First-principles data

Formula; Symmetry; Functional; Remark; ΔE_mix vs. Pm-3m Pd3In and Pm-3m Mg3In [meV atom⁻¹]
MgPd2In; P4/mmm; PET-OMAD-S (machine-learned potential); doubtful: the cell and its end members may not have kept one structure; -327.5
In2PdMg5; I4/mmm; HSE12s; doubtful: it includes the strain energy of another functional's geometry; -50.43
Mg2PdIn; P4/mmm; DFT-PBEsol; doubtful: the cell and its end members may not have kept one structure; -168.0